Computed values

the reaction SiClOC(CH3)(CHC(CH3)(O))* → SiOC(CH3)(CHC(CH3)(O))* + Cl* on Co/Si-terminated CoSi2(110) by harmonic transition-state theory on rev-vdW-DF2 (remark: this method missed its lab check on barriers) => log10 of the forward rate constant in s⁻¹ (200 °C) 4.8, log10 of the forward rate constant in s⁻¹ (300 °C) 6.2, log10 of the forward rate constant in s⁻¹ (400 °C) 7.2, log10 of the backward rate constant in s⁻¹ (300 °C, per site at unit coverages) 9.6
reaction between adsorbed cyclo[C(CH(CH3)2)CHCHC(CH3)(O)CHCH] and adsorbed O that yields adsorbed cyclo[C(C(CH3)2)CHCHC(CH3)(O)CHCH] and OH on Ru(10-11) by harmonic transition-state theory on RPBE//rev-vdW-DF2 (remark: a lower path, on which other bonds change too, may exist; only an estimate, as no saddle converged) => log10 of the forward rate constant in s⁻¹ (200 °C, per site at unit coverages) -4.9, log10 of the forward rate constant in s⁻¹ (300 °C, per site at unit coverages) -1.8, log10 of the forward rate constant in s⁻¹ (400 °C, per site at unit coverages) 0.4, log10 of the backward rate constant in s⁻¹ (300 °C, per site at unit coverages) 2.6
CH3CH2OH* dissociation to CH2CH2OH* + H* on CO/Mo(110) with 10.7 CO species/nm², surface cell area 1.12 nm² by harmonic transition-state theory on RPBE//rev-vdW-DF2 (remark: the barrier may be too high, as the path starts above the reactants' lowest state; the reactant is unbound in this method, so this means little) => log10 of the forward rate constant in s⁻¹ (200 °C) -5.9, log10 of the forward rate constant in s⁻¹ (300 °C) -2.7, log10 of the forward rate constant in s⁻¹ (400 °C) -0.5
the reaction CCHCH2CHCCHCO* → CCHCH2CHCCHC* + O* on Pt(111) by harmonic transition-state theory on rev-vdW-DF2 (remark: this method missed its lab check on barriers) => log10 of the forward rate constant in s⁻¹ (200 °C) -15.8, log10 of the forward rate constant in s⁻¹ (300 °C) -10.8, log10 of the forward rate constant in s⁻¹ (400 °C) -7.3, log10 of the backward rate constant in s⁻¹ (300 °C, per site at unit coverages) -0.3
CH3CH(CH2)CH3 elimination from Al(CH3CH(CH2)CH3)3* to Al(CH3CH(CH2)CH3)2* + CH3CH(CH2)CH3* on Al-terminated RuAl(100) with an Cl precoverage of 3.7 per nm², surface cell area 1.61 nm² by harmonic transition-state theory on optB88-vdW//rev-vdW-DF2 (remark: the same calculation in rev-vdW-DF2 missed its lab check on clean surfaces' barriers; may be too fast, as any rise to the separated fragments isn't counted) => log10 of the forward rate constant in s⁻¹ (200 °C) 5.9, log10 of the forward rate constant in s⁻¹ (300 °C) 7.2, log10 of the forward rate constant in s⁻¹ (400 °C) 8.1, log10 of the reaction probability per collision from the gas (300 °C, if the layer doesn't block it) 0.0
reaction Al(N(CH3)2)2I* → Al(N(CH3)2)2* + I* on Al/Cu-terminated θ-CuAl2(101) by harmonic transition-state theory on r²SCAN+rVV10//rev-vdW-DF2 (remark: the same calculation in rev-vdW-DF2 missed its lab check on barriers) => log10 of the forward rate constant in s⁻¹ (200 °C) 6.9, log10 of the forward rate constant in s⁻¹ (300 °C) 8.0, log10 of the forward rate constant in s⁻¹ (400 °C) 8.8, log10 of the backward rate constant in s⁻¹ (300 °C, per site at unit coverages) 8.6, log10 of the reaction probability per collision from the gas (300 °C) 0.0
reaction Ir(MeCp)* + H* → Ir* + MeCpH* on Ir(100), MeCpH: 1-methylcyclopentadiene by harmonic transition-state theory on RPBE//rev-vdW-DF2 (remark: only an estimate, as no saddle converged) => log10 of the forward rate constant in s⁻¹ (200 °C, per site at unit coverages) -15.6, log10 of the forward rate constant in s⁻¹ (300 °C, per site at unit coverages) -10.8, log10 of the forward rate constant in s⁻¹ (400 °C, per site at unit coverages) -7.4, log10 of the backward rate constant in s⁻¹ (300 °C, per site at unit coverages) 2.1
reaction Al(CH3)(Cp)* → Al(CH3)* + (Cp)* on Al-terminated NiAl(100) by harmonic transition-state theory on rev-vdW-DF2 (remark: this method missed its lab check on barriers; an adsorbate's ring lies on the surface, and has nearly left its metal; no saddle, as the path falls straight to the products) => log10 of the forward rate constant in s⁻¹ (200 °C) 12.1, log10 of the forward rate constant in s⁻¹ (300 °C) 12.3, log10 of the forward rate constant in s⁻¹ (400 °C) 12.4
reaction MoF5* + H* -> MoF4* + HF* on silicon-terminated Mo3Si(110) precovered with 14.8 H/nm², surface cell area 1.35 nm² by harmonic transition-state theory on RPBE//rev-vdW-DF2 (remark: the layer rearranges into a higher form than its reference, and a lower one may exist; it may split as it lands; only an estimate, as no saddle converged; may be too fast, as any rise to the separated fragments isn't counted) => log10 of the forward rate constant in s⁻¹ (200 °C, per site at unit coverages) -5.3, log10 of the forward rate constant in s⁻¹ (300 °C, per site at unit coverages) -1.9, log10 of the forward rate constant in s⁻¹ (400 °C, per site at unit coverages) 0.6
SiI2-elimination step cyclo[C(CH2CH3)(SiI2)CHCHCHCH]* → (EtCp)* + SiI2* on a Ni/Si-terminated NiSi(010) slab (cell axes ordered b < a < c) by harmonic transition-state theory on r²SCAN+rVV10//rev-vdW-DF2 (remark: the same calculation in rev-vdW-DF2 missed its lab check on barriers; a lower path, on which other bonds change too, may exist; only an estimate, as no saddle converged) => log10 of the forward rate constant in s⁻¹ (200 °C) -1.5, log10 of the forward rate constant in s⁻¹ (300 °C) 1.2, log10 of the forward rate constant in s⁻¹ (400 °C) 3.2, log10 of the backward rate constant in s⁻¹ (300 °C, per site at unit coverages) -4.1
step Rh(acac)(CO)2* → Rh(CO)2* + acac* on an Rh(111) slab carrying 6.4 preadsorbed CH3 per nm², 1.57 nm² cell, acac: acetylacetonate by harmonic transition-state theory on rev-vdW-DF2 (remark: this method missed its lab check on clean surfaces' barriers; DFT didn't follow the whole path; may be too fast, as any rise to the separated fragments isn't counted) => log10 of the forward rate constant in s⁻¹ (200 °C) -18.3, log10 of the forward rate constant in s⁻¹ (300 °C) -13.2, log10 of the forward rate constant in s⁻¹ (400 °C) -9.6
(CH3)3CNH2* → (CH3)3CNH* + H* on Hf/N-terminated HfN(100) by harmonic transition-state theory on RPBE//rev-vdW-DF2 (remark: the barrier may be too low, as DFT didn't follow the whole path) => log10 of the forward rate constant in s⁻¹ (200 °C) 2.6, log10 of the forward rate constant in s⁻¹ (300 °C) 4.3, log10 of the forward rate constant in s⁻¹ (400 °C) 5.5, log10 of the backward rate constant in s⁻¹ (300 °C, per site at unit coverages) -2.7, log10 of the reaction probability per collision from the gas (300 °C) -10.7
the reaction SiH4* → SiH3* + H* on Si-terminated NbSi2(10-12) precovered with 3.9 N(CH3)2 per nm², 1.53 nm² cell by harmonic transition-state theory on optB88-vdW//rev-vdW-DF2 (remark: the same calculation in rev-vdW-DF2 missed its lab check on clean surfaces' barriers; the layer rearranges into a higher form than its reference, and a lower one may exist; it may split as it lands) => log10 of the forward rate constant in s⁻¹ (200 °C) 13.0, log10 of the forward rate constant in s⁻¹ (300 °C) 13.1, log10 of the forward rate constant in s⁻¹ (400 °C) 13.1
the reaction CH2CCH2* → CH2CCH* + H* on Al/Cu-terminated η2-CuAl(001) (axes b < c < a) by harmonic transition-state theory on RPBE//rev-vdW-DF2 => log10 of the forward rate constant in s⁻¹ (200 °C) -4.0, log10 of the forward rate constant in s⁻¹ (300 °C) -1.0, log10 of the forward rate constant in s⁻¹ (400 °C) 1.1, log10 of the backward rate constant in s⁻¹ (300 °C, per site at unit coverages) 5.9, log10 of the reaction probability per collision from the gas (300 °C) -5.2
reaction TiBr4* + SiI3* → TiBr3* + SiBrI3* on Si-terminated C49-TiSi2(021) (axes a < c < b) by harmonic transition-state theory on rev-vdW-DF2 (remark: this method missed its lab check on barriers; an adsorbed state has a lower form, perhaps behind a barrier; the surface itself rearranges; an adsorbate has partly split; close to its periodic image, so may depend on the cell's size; only an estimate, as no saddle converged; further bonds break past the saddle) => log10 of the forward rate constant in s⁻¹ (200 °C, per site at unit coverages) 4.6, log10 of the forward rate constant in s⁻¹ (300 °C, per site at unit coverages) 5.9, log10 of the forward rate constant in s⁻¹ (400 °C, per site at unit coverages) 6.8
WBr5(a) + AlH2(a) → WBr4(a) + AlH2Br(a) on a W(110) surface by harmonic transition-state theory on RPBE//rev-vdW-DF2 (remark: the path may rise further; a much lower path may exist; only an estimate, as no saddle converged; further bonds break past the saddle) => log10 of the forward rate constant in s⁻¹ (200 °C, per site at unit coverages) -21.0, log10 of the forward rate constant in s⁻¹ (300 °C, per site at unit coverages) -15.0, log10 of the forward rate constant in s⁻¹ (400 °C, per site at unit coverages) -10.9, log10 of the backward rate constant in s⁻¹ (300 °C, per site at unit coverages) -24.9
H transfer to the surface (SiHCl3* → SiCl3* + H*) on the Si-terminated TaSi2(10-12) slab with a preadsorbed I layer of 6.5 atoms nm⁻², surface cell area 1.53 nm² by harmonic transition-state theory on rev-vdW-DF2 (remark: this method missed its lab check on clean surfaces' barriers; the surface itself rearranges; an adsorbed state may be short-lived; the barrier may be too high, as the path starts above the reactants' lowest state; the layer rearranges into a higher form than its reference, and a lower one may exist; the search may have missed a lower arrangement of the layer; may be too fast, as any rise to the separated fragments isn't counted) => log10 of the forward rate constant in s⁻¹ (200 °C) -19.7, log10 of the forward rate constant in s⁻¹ (300 °C) -14.3, log10 of the forward rate constant in s⁻¹ (400 °C) -10.4
the reaction Sc(Me-amd)Cp2* → Sc(Me-amd)(Cp)* + (Cp)* on Al/Sc-terminated Al3Sc(111) precovered with 3.4 C2H5 per nm², 2.03 nm² cell, Me-amd: N,N'-dimethylacetamidinate by harmonic transition-state theory on RPBE//rev-vdW-DF2 (remark: may be too fast, as any rise to the separated fragments isn't counted; the reactant is unbound in this method, so this means little) => log10 of the forward rate constant in s⁻¹ (200 °C) -14.2, log10 of the forward rate constant in s⁻¹ (300 °C) -9.7, log10 of the forward rate constant in s⁻¹ (400 °C) -6.5
reaction MoOCl4* + H* → MoOCl3* + HCl* on Mo/Si-terminated tetragonal MoSi2(110) by harmonic transition-state theory on r²SCAN+rVV10//rev-vdW-DF2 (remark: the same calculation in rev-vdW-DF2 missed its lab check on barriers) => log10 of the forward rate constant in s⁻¹ (200 °C, per site at unit coverages) -0.5, log10 of the forward rate constant in s⁻¹ (300 °C, per site at unit coverages) 2.0, log10 of the forward rate constant in s⁻¹ (400 °C, per site at unit coverages) 3.7, log10 of the backward rate constant in s⁻¹ (300 °C, per site at unit coverages) 5.2
splitting of adsorbed SiClCH3 into adsorbed SiCH3 and one chlorine adatom on the silicon-terminated (210) face of HfSi (axis lengths b < c < a) by harmonic transition-state theory on rev-vdW-DF2 (remark: this method missed its lab check on barriers; the saddle has no imaginary mode on a rigid slab) => log10 of the forward rate constant in s⁻¹ (200 °C) 11.9, log10 of the forward rate constant in s⁻¹ (300 °C) 12.1, log10 of the forward rate constant in s⁻¹ (400 °C) 12.2, log10 of the backward rate constant in s⁻¹ (300 °C, per site at unit coverages) 12.0
reaction SiH3CH3* → CH3* + SiH3* on Co/Si-terminated CoSi(100) precovered with 6.8 CH3 per nm², surface cell area 1.17 nm² by harmonic transition-state theory on RPBE//rev-vdW-DF2 (remark: the layer rearranges into a higher form than its reference, and a lower one may exist; the reactant is unbound in this method, so this means little) => log10 of the forward rate constant in s⁻¹ (200 °C) -5.2, log10 of the forward rate constant in s⁻¹ (300 °C) -2.1, log10 of the forward rate constant in s⁻¹ (400 °C) 0.1
the reaction SiI2OH* → SiIOH* + I* on Si-terminated Mo5Si3(110) by harmonic transition-state theory on optB88-vdW//rev-vdW-DF2 (remark: the same calculation in rev-vdW-DF2 missed its lab check on barriers) => log10 of the forward rate constant in s⁻¹ (200 °C) 9.1, log10 of the forward rate constant in s⁻¹ (300 °C) 9.7, log10 of the forward rate constant in s⁻¹ (400 °C) 10.1, log10 of the backward rate constant in s⁻¹ (300 °C, per site at unit coverages) 1.6